Task: estimate the DFT (r2SCAN) result for YPd12In3 in P4/mmm.
Answer: elastic constant C11 180 GPa, elastic constant C12 136 GPa, elastic constant C13 143 GPa, elastic constant C33 178 GPa, elastic constant C44 73.3 GPa and elastic constant C66 67.4 GPa

Task: estimate the DFT (r2SCAN) result for Sn2ClF3 in #198.
Answer: elastic constant C11 30.6 GPa, elastic constant C12 16.3 GPa and elastic constant C44 10.3 GPa